* SrZr(BO3)2 (space group R-3): r²SCAN+rVV10 net magnetic moment μ 0.00 Bohr magnetons per atom
* Bi(OH)F2 (space group P2_12_12_1): r²SCAN+rVV10 net magnetic moment μ 0.00 Bohr magnetons per atom